Simulation summary

Compound, Case, Theory, Remark, Result
"interstitial Nb atom in amorphous hydrogenated silicon carbonitride, a-SiCN:H, containing 39 at.% H", Fermi level at mid-gap, PBEsol on r2SCAN geometries, not checked against measurements; the glass is a bond-switching model; no lower charge was tried, most stable charge state 0.00 e
"hydroxylated m-HfO2(-111) slab, 2.3 OH nm⁻² terminal and 2.3 OH nm⁻² bridging", "recoil ejection of O from the surface, kick along the outward normal to the O atom, which has 3 O-Hf bonds to the surface and lies 1.75 Å below the highest atom, 1.31 nm² cell at 0 K, one trajectory after a recoil of 10.97 eV", r2SCAN molecular dynamics, -, gain in potential energy (at 54.88 fs) 9.25 eV; gain in potential energy (at 66.88 fs) 9.45 eV